Simulation summary

| formula | symmetry | system | method | remark | result |
|---|---|---|---|---|---|
| dihafnium silicide | #140 | Hf monovacancy | r2SCAN + dilute-defect thermodynamics with r2SCAN vibrations | this method missed its lab check on diffusion in compounds | log10 of the equilibrium defect concentration per lattice site at 400 °C in the stoichiometric crystal -28.8; log10 of the equilibrium defect site fraction (per lattice site) at 400 °C, 0.2 at.% Hf excess -36.9; log10 of the equilibrium defect site fraction (per lattice site) at 400 °C, 0.2 at.% Si excess -23.3 |
| Al3Zr | I4/mmm | Zr on Al's site, site of multiplicity 4 and symmetry 4mm, D023 structure | PBEsol + dilute-defect thermodynamics with r2SCAN vibrations | not checked against measurements | log10 of the equilibrium defect concentration per lattice site at 400 °C in the stoichiometric crystal -11.6; log10 of the equilibrium defect site fraction (per lattice site) at 400 °C, 0.2 at.% Al excess -21.7; log10 of the equilibrium defect site fraction (per lattice site) at 400 °C, 0.2 at.% Zr excess -2.7 |
| CoSi | P213 | interstitial Co, in an open site, not as a dumbbell, lowest such form found | r2SCAN + dilute-defect thermodynamics with r2SCAN vibrations | not checked against measurements; the vibrations' electronic state is unsure | log10 of the equilibrium defect concentration per lattice site at 400 °C in the stoichiometric crystal -31.0; log10 of the equilibrium defect site fraction (per lattice site) at 400 °C, 0.2 at.% Co excess -28.4; log10 of the equilibrium defect site fraction (per lattice site) at 400 °C, 0.2 at.% Si excess -36.3 |
| titanium disilicide | #70 | Ti monovacancy, cell axes in order of increasing length a, b, c | r2SCAN + dilute-defect thermodynamics with r2SCAN vibrations | this method missed its lab check on diffusion in compounds | log10 of the equilibrium defect concentration per lattice site at 400 °C in the stoichiometric crystal -17.7; log10 of the equilibrium defect site fraction (per lattice site) at 400 °C, 0.2 at.% Si excess -5.7; log10 of the equilibrium defect site fraction (per lattice site) at 400 °C, 0.2 at.% Ti excess -26.8 |
| Ru2Al3 | I4/mmm | Ru on Al's site, site of multiplicity 2 and symmetry 4/mmm | RPBE + dilute-defect thermodynamics with r2SCAN vibrations | not checked against measurements; uses lower magnetic states in which it wasn't relaxed | log10 of the equilibrium defect concentration per lattice site at 400 °C in the stoichiometric crystal -13.9; log10 of the equilibrium defect site fraction (per lattice site) at 400 °C, 0.2 at.% Al excess -24.8; log10 of the equilibrium defect site fraction (per lattice site) at 400 °C, 0.2 at.% Ru excess -3.1 |
| Al2Ti | Cmmm | Al vacancy, site of multiplicity 2 and symmetry mmm, lowest such form found, with the a axis shorter than b | r2SCAN + dilute-defect thermodynamics with r2SCAN vibrations | this method missed its lab check on diffusion in compounds; uses lower magnetic states in which it wasn't relaxed | log10 of the equilibrium defect concentration per lattice site at 400 °C in the stoichiometric crystal -13.4; log10 of the equilibrium defect site fraction (per lattice site) at 400 °C, 0.2 at.% Al excess -15.4; log10 of the equilibrium defect site fraction (per lattice site) at 400 °C, 0.2 at.% Ti excess -11.5 |
| Al3Os2 | #139 | Al-on-Os antisite | PBEsol + dilute-defect thermodynamics with r2SCAN vibrations | not checked against measurements; uses lower magnetic states in which it wasn't relaxed | log10 of the equilibrium defect concentration per lattice site at 400 °C in the stoichiometric crystal -11.0; log10 of the equilibrium defect site fraction (per lattice site) at 400 °C, 0.2 at.% Al excess -2.7; log10 of the equilibrium defect site fraction (per lattice site) at 400 °C, 0.2 at.% Os excess -19.4 |
| ScSi | Cmcm | Sc on Si's site | RPBE + dilute-defect thermodynamics with r2SCAN vibrations | not checked against measurements | log10 of the equilibrium defect concentration per lattice site at 400 °C in the stoichiometric crystal -27.8; log10 of the equilibrium defect site fraction (per lattice site) at 400 °C, 0.2 at.% Sc excess -4.9; log10 of the equilibrium defect site fraction (per lattice site) at 400 °C, 0.2 at.% Si excess -42.9 |
| Cu2Al3 | P-3m1 | Al vacancy, site of multiplicity 2 and symmetry 3m. | r2SCAN + dilute-defect thermodynamics with r2SCAN vibrations | this method missed its lab check on diffusion in compounds | log10 of the equilibrium defect concentration per lattice site at 400 °C in the stoichiometric crystal -6.5; log10 of the equilibrium defect site fraction (per lattice site) at 400 °C, 0.2 at.% Al excess -6.6; log10 of the equilibrium defect site fraction (per lattice site) at 400 °C, 0.2 at.% Cu excess -6.4 |
| AlPd | #198 | interstitial Pd, interstitial void site, not a split interstitial, lowest-energy configuration found | RPBE + dilute-defect thermodynamics with r2SCAN vibrations | not checked against measurements | log10 of the equilibrium defect concentration per lattice site at 400 °C in the stoichiometric crystal -20.2; log10 of the equilibrium defect site fraction (per lattice site) at 400 °C, 0.2 at.% Al excess -23.8; log10 of the equilibrium defect site fraction (per lattice site) at 400 °C, 0.2 at.% Pd excess -16.6 |
| molybdenum | #229 | Mo vacancy | r2SCAN + dilute-defect thermodynamics with r2SCAN vibrations | this method missed its lab check on diffusion in compounds, but not in pure metals | log10 of the equilibrium defect concentration per lattice site at 400 °C -23.0 |
| rhodium aluminide | #221 | Al monovacancy | PBEsol + dilute-defect thermodynamics with r2SCAN vibrations | the same calculation in r2SCAN missed its lab check on diffusion in compounds | log10 of the equilibrium defect concentration per lattice site at 400 °C in the stoichiometric crystal -8.4; log10 of the equilibrium defect site fraction (per lattice site) at 400 °C, 0.2 at.% Al excess -14.4; log10 of the equilibrium defect site fraction (per lattice site) at 400 °C, 0.2 at.% Rh excess -2.5 |
| niobium trialuminide | #139 | Nb-on-Al antisite, multiplicity 2, point symmetry D_4h, Strukturbericht D0_22 | PBEsol + dilute-defect thermodynamics with r2SCAN vibrations | not checked against measurements | log10 of the equilibrium defect concentration per lattice site at 400 °C in the stoichiometric crystal -12.6; log10 of the equilibrium defect site fraction (per lattice site) at 400 °C, 0.2 at.% Al excess -25.7; log10 of the equilibrium defect site fraction (per lattice site) at 400 °C, 0.2 at.% Nb excess -2.7 |
| dizirconium silicide | #140 | Si monovacancy | r2SCAN + dilute-defect thermodynamics with r2SCAN vibrations | this method missed its lab check on diffusion in compounds; uses lower magnetic states in which it wasn't relaxed | log10 of the equilibrium defect concentration per lattice site at 400 °C in the stoichiometric crystal -18.0; log10 of the equilibrium defect site fraction (per lattice site) at 400 °C, 0.2 at.% Si excess -28.3; log10 of the equilibrium defect site fraction (per lattice site) at 400 °C, 0.2 at.% Zr excess -4.1 |
| Al2Y | #227 | Y monovacancy | r2SCAN + dilute-defect thermodynamics with r2SCAN vibrations | this method missed its lab check on diffusion in compounds | log10 of the equilibrium defect concentration per lattice site at 400 °C in the stoichiometric crystal -13.1; log10 of the equilibrium defect site fraction (per lattice site) at 400 °C, 0.2 at.% Al excess -6.6; log10 of the equilibrium defect site fraction (per lattice site) at 400 °C, 0.2 at.% Y excess -20.2 |
| Al3Ni2 | #164 | Ni-on-Al antisite, Wyckoff multiplicity 2, site symmetry 3m. | RPBE + dilute-defect thermodynamics with r2SCAN vibrations | not checked against measurements | log10 of the equilibrium defect concentration per lattice site at 400 °C in the stoichiometric crystal -15.9; log10 of the equilibrium defect site fraction (per lattice site) at 400 °C, 0.2 at.% Al excess -17.4; log10 of the equilibrium defect site fraction (per lattice site) at 400 °C, 0.2 at.% Ni excess -13.5 |
| AlMo3 | #223 | interstitial Al, (Al-Mo)_Mo dumbbell interstitial, axis roughly ∥ ⟨011⟩ | RPBE + dilute-defect thermodynamics with r2SCAN vibrations | not checked against measurements | log10 of the equilibrium defect concentration per lattice site at 400 °C in the stoichiometric crystal -44.2; log10 of the equilibrium defect site fraction (per lattice site) at 400 °C, 0.2 at.% Al excess -39.9; log10 of the equilibrium defect site fraction (per lattice site) at 400 °C, 0.2 at.% Mo excess -48.5 |
| palladium monosilicide | #62 | interstitial Pd, interstitial void site, not a split interstitial, lowest-energy configuration found | PBEsol + dilute-defect thermodynamics with r2SCAN vibrations | not checked against measurements | log10 of the equilibrium defect concentration per lattice site at 400 °C in the stoichiometric crystal -12.6; log10 of the equilibrium defect site fraction (per lattice site) at 400 °C, 0.2 at.% Pd excess -8.2; log10 of the equilibrium defect site fraction (per lattice site) at 400 °C, 0.2 at.% Si excess -16.7 |
| Al4Ca | #139 | Al-on-Ca antisite | RPBE + dilute-defect thermodynamics with r2SCAN vibrations | not checked against measurements | log10 of the equilibrium defect concentration per lattice site at 400 °C in the stoichiometric crystal -5.6; log10 of the equilibrium defect site fraction (per lattice site) at 400 °C, 0.2 at.% Al excess -2.7; log10 of the equilibrium defect site fraction (per lattice site) at 400 °C, 0.2 at.% Ca excess -18.7 |
| Al2Sc | #227 | Sc monovacancy | PBEsol + dilute-defect thermodynamics with r2SCAN vibrations | the same calculation in r2SCAN missed its lab check on diffusion in compounds | log10 of the equilibrium defect concentration per lattice site at 400 °C in the stoichiometric crystal -15.3; log10 of the equilibrium defect site fraction (per lattice site) at 400 °C, 0.2 at.% Al excess -10.7; log10 of the equilibrium defect site fraction (per lattice site) at 400 °C, 0.2 at.% Sc excess -19.9 |
| AlZr3 | #221 | Zr_Al–Al_i defect pair, lowest-energy structure identified | RPBE + dilute-defect thermodynamics with r2SCAN vibrations | not checked against measurements | log10 of the equilibrium defect concentration per lattice site at 400 °C in the stoichiometric crystal -24.5; log10 of the equilibrium defect site fraction (per lattice site) at 400 °C, 0.2 at.% Al excess -25.2; log10 of the equilibrium defect site fraction (per lattice site) at 400 °C, 0.2 at.% Zr excess -23.9 |
| nickel monoaluminide | #221 | Al monovacancy | RPBE + dilute-defect thermodynamics with r2SCAN vibrations | the same calculation in r2SCAN missed its lab check on diffusion in compounds | log10 of the equilibrium defect concentration per lattice site at 400 °C in the stoichiometric crystal -12.0; log10 of the equilibrium defect site fraction (per lattice site) at 400 °C, 0.2 at.% Al excess -14.5; log10 of the equilibrium defect site fraction (per lattice site) at 400 °C, 0.2 at.% Ni excess -10.7 |
| Al3Pd2 | #164 | Pd monovacancy | PBEsol + dilute-defect thermodynamics with r2SCAN vibrations | the same calculation in r2SCAN missed its lab check on diffusion in compounds | log10 of the equilibrium defect concentration per lattice site at 400 °C in the stoichiometric crystal -7.2; log10 of the equilibrium defect site fraction (per lattice site) at 400 °C, 0.2 at.% Al excess -6.7; log10 of the equilibrium defect site fraction (per lattice site) at 400 °C, 0.2 at.% Pd excess -7.8 |